## silicon (Fd-3m, cubic), perfect 60° dislocation with an interstitial As at its core,, Burgers vector 1/2⟨110⟩, line along ⟨110⟩, glide plane (111), core structure: glide set, with a 5/7 ring and its core atoms paired along the line, one defect per 15.4 Å of line
DFT-r2SCAN results
As nearest-neighbour distance at the dislocation core (q = 0): 2.31 Å
q_Löwdin(As) at the dislocation core, defect charge q = 0: -0.10 e
Hirshfeld-projected atomic moment of arsenic at the dislocation core for defect charge 0: 0.02 μB
distance of the lowest-energy site from the dislocation core centre, charge state 0: 1.5 Å
excess Voronoi cell volume in the defect-free core at its preferred segregation site (charge state 0): 1.2 %